* Ti2VF9 [P2/m]: r²SCAN+U magnetic moment per atom 0.00 μB per atom
* LiBiO2 [Ibam]: r²SCAN+rVV10 magnetic moment per atom 0.00 μB per atom
* La2Pt2Sn [Immm]: r²SCAN magnetic moment per atom 0.00 μB per atom
* CsYMgTe2Se [Cmcm]: r²SCAN magnetic moment per atom 0.00 μB per atom
* Cs2AgAu [Fm-3m]: r²SCAN magnetic moment per atom 0.00 μB per atom
* LiCaAs [P6_3/mmc]: r²SCAN magnetic moment per atom 0.00 μB per atom
* NpCu2Ge2 [I4/mmm]: r²SCAN magnetic moment per atom 0.00 μB per atom
* AcRu2Ga2 [I4/mmm]: r²SCAN magnetic moment per atom 0.00 μB per atom
* Gd2Pd5Pt [P4/mmm]: r²SCAN magnetic moment per atom 0.00 μB per atom
* dipotassium hexaiodorhenate [P2_1/c]: PBE magnetic moment per atom 0.00 μB per atom
* gadolinium sulfofluoride [P4/nmm]: r²SCAN+rVV10 magnetic moment per atom 2.33 μB per atom
* Rb3Mo7S14F3 [C2/m]: r²SCAN+rVV10 magnetic moment per atom 0.00 μB per atom